Calculated properties

We ran rev-vdW-DF2 on the reaction CCHCO* → CHC* + CO* on Ru(0001) and found that its carbon–carbon distance in the transition structure (bond being broken) is 2.02 angstrom, its absolute value of the transition-state imaginary frequency, frozen slab is 455 cm-1, its transition-state net Bader charge of the adsorbate is -1.05 e and its zero-point energy correction to the forward activation energy is -0.10 eV.